Simulation summary

* FePt [Cm]: r2SCAN meta-GGA dNN(Fe–Pt) 2.58 Å, minimum Fe–Fe interatomic distance 2.61 Å
* K3TlU2Se6 [C2/m]: HSE06 hybrid DFT theoretical lowest direct bandgap 1.62 eV
* D-type Er2S3: r2SCAN meta-GGA K0 75 GPa
* LiCu3MnTe4 [P-43m]: r2SCAN meta-GGA dNN(Mn–Te) 2.61 Å, dNN(Cu–Te) 2.62 Å, dNN(Li–Te) 2.65 Å
* Sr2PtRuO6 [C2/m]: r2SCAN meta-GGA stiffness matrix element C11 171 GPa, stiffness matrix element C12 66.5 GPa, stiffness matrix element C13 72.2 GPa, stiffness matrix element C22 252 GPa, stiffness matrix element C23 136 GPa, stiffness matrix element C33 269 GPa
* NiSn2 [Fm-3m]: r2SCAN meta-GGA modulus of elasticity in shear 38.1 GPa, Young modulus 101 GPa, Poisson's ratio (μ) 0.32, mass per unit volume 8.17 g cm⁻³, inverse volume compressibility 94.5 GPa, elastic anisotropy index Aᵁ 0.21
* CuScSnSe3 [Cmcm]: HSE06 hybrid DFT theoretical lowest direct bandgap 1.79 eV, theoretical electronic band gap Eg with SOC included 1.30 eV, theoretical minimum vertical band gap in the presence of SOC 1.73 eV
* Hf4ZnGe [P4/mcc]: r2SCAN meta-GGA volume per atom 19 Å³ per atom
* SnC2O4 [C2/c]: r²SCAN+rVV10 occupation n_2p per O atom 4.7, centre of gravity of the occupied O 2p states with respect to the top of the valence band -4.33 eV
* Zr4MnNi [I422]: r2SCAN meta-GGA dNN(Mn–Ni) 2.64 Å, dNN(Zr–Ni) 2.80 Å
* Tl2Sn3Te4 [C2/m]: r²SCAN+rVV10 colour parameter L* 82, a* 1, colour coordinate b* -2, C* (CIELAB color) 3
* MnAu2F8 [P-1]: r²SCAN+U+rVV10 occupation n_3d per Mn atom 4.8, centre of gravity of the occupied Mn 3d states with respect to the top of the valence band -3.62 eV, occupation n_5d per Au atom 8.9, centre of gravity of the occupied Au 5d states with respect to the top of the valence band -3.15 eV, occupation n_2p per F atom 5.6, centre of gravity of the occupied F 2p states with respect to the top of the valence band -4.21 eV
* La2Ni3Si [Fmmm]: r2SCAN meta-GGA bare conduction-electron plasma energy Ep 2.24 eV, minimum principal-axis bare plasma energy ħω_p,min 2.13 eV, position of the lowest plasmon resonance 12.87 eV, −ε1/ε2 at 633 nm 0.47, solar-weighted absorptance of an optically thick sample 38 %, VLT (10 nm film) 27 %
* Cu2HgSiSe4 [I-42m]: r2SCAN meta-GGA B/G 2.59, longitudinal wave speed cL 4.04 km s⁻¹, S-wave velocity VS 2.04 km s⁻¹, average sound velocity 2.28 km s⁻¹, θD 241 K, glass limit of κ_lat 0.57 W/m-K
* Rh4Ir5 [I4/mmm]: r2SCAN meta-GGA ΔHf 0.0 eV/atom
* Y8Si3AsTe3 [R-3m]: r²SCAN+rVV10 real part ε1 of the complex permittivity for 633 nm light 5.6, ε″(633 nm) 12
* Ba2Te2S5 [P-1]: r²SCAN+rVV10 shifted to the HSE06 gap long-wavelength refractive index 2.95, clamped-ion dielectric permittivity ε(∞) 8.73, static electronic birefringence 1.622, optical birefringence at 589 nm 1.384, direct absorption onset at α = 1 μm⁻¹ 1.35 eV, theoretical absorption threshold measured from the band-gap energy 0.21 eV
* Hf6MnCo5 [Cmmm]: r2SCAN meta-GGA volume per atom 16 Å³ per atom
* C18H15Cl3O2 [P-1]: r²SCAN+rVV10 electron effective mass 5.20 mₑ
* Mn2CrTiTe6 [R3]: r²SCAN+rVV10 dNN(Cr–Te) 2.75 Å, dNN(Mn–Te) 2.76 Å, dNN(Ti–Te) 2.78 Å
* Sc8CAs3Se3 [R-3m]: r2SCAN meta-GGA volume per atom 21 Å³ per atom
* Zr6NbRh2 [C2/m]: r2SCAN meta-GGA Im ε_inter at ħω = 3 eV 16, Im ε_inter at ħω = 5 eV 11
* AgAuAl2Te4 [I-42m]: r²SCAN+rVV10 B/G 3.27, longitudinal wave speed cL 3.57 km s⁻¹, S-wave velocity VS 1.66 km s⁻¹, average sound velocity 1.87 km s⁻¹, θD 180 K, glass limit of κ_lat 0.40 W/m-K
* Co2CuAl3 [P4/mmm]: r2SCAN meta-GGA real part ε1 of the complex permittivity for 633 nm light -3.0, ε″(633 nm) 12
* BaCu2SbAs [P4/nmm]: r2SCAN meta-GGA DOS at EF with SOC 0.38 per eV per atom
* Pd2TaAl [P4/mmm]: r2SCAN meta-GGA K0 199 GPa
* Ce2WN4 [I4/mmm]: r2SCAN meta-GGA B/G 1.86, longitudinal wave speed cL 6.22 km s⁻¹, S-wave velocity VS 3.48 km s⁻¹, average sound velocity 3.88 km s⁻¹, θD 482 K, glass limit of κ_lat 1.3 W/m-K
* C24H24BN [I-42m]: r²SCAN+rVV10 electron effective mass 3.20 mₑ
* ZnSnP2 [P-4m2]: r²SCAN shifted to the HSE06 gap long-wavelength refractive index 3.15, clamped-ion dielectric permittivity ε(∞) 9.94, refractive index n (λ = 589 nm) 3.60, static electronic birefringence 0.068, optical birefringence at 589 nm 0.087, direct absorption onset at α = 1 μm⁻¹ 1.42 eV [experiment: ZnSnP2 (sphalerite, F-43m): electronic permittivity = 8.3]
* NiZnSn [F-43m]: r2SCAN meta-GGA reflectance at a wavelength of 450 nm 52 %, reflectance at a wavelength of 550 nm 44 %, reflectance at a wavelength of 633 nm 53 %, reflectance at a wavelength of 650 nm 55 %
* Ti5GaSb3 [P63/mcm]: r2SCAN meta-GGA Im ε_inter at ħω = 0.5 eV 70, Im ε_inter at ħω = 0.75 eV 59, Im ε_inter at ħω = 1 eV 39, Im ε_inter at ħω = 1.25 eV 31, Im ε_inter at ħω = 1.5 eV 22, Im ε_inter at ħω = 2 eV 17
* Mg2ZrAg [P4/mmm]: r2SCAN meta-GGA ΔHf -0.1 eV/atom